Simulation summary

Calculations on an O atom (bonded to 2 In and 1 Ga; to 2 In and 2 Ga without the defect; 2.38 Å from the defect) at an O vacancy (charge +2; the missing O was bonded to 2 In, 1 Ga and 1 Zn; nearest metals Zn at 2.0 Å, In at 2.4 Å, Ga at 2.6 Å, In at 2.8 Å and Zn at 3.2 Å) in amorphous InGaZnO4 (cooled at 3 K/ps) with LAK on r2SCAN geometries (remark: such values missed their lab check; a learned potential made the glass; the sign means little, as η is near 1) yield a ¹⁷O NMR quadrupolar coupling parameter C_Q of -3.63 MHz.